[HSE06] beta-Y2Si2O7 (space group C2/m): total magnetic moment per atom = 0.00 μB/atom
[DD-r2SCANH with spin-orbit coupling] Cu6Zn3As4S12 (space group R3): calculated VBM–CBM gap = 1.53 eV
[HSE06, with r2SCAN's spin-orbit correction] Bi6MoO12 (space group R-3): calculated photodiode E_g = 2.49 eV
[r2SCAN] CuHg2GaS4 (space group I-4): shear modulus of elasticity = 24 GPa, tensile modulus = 65 GPa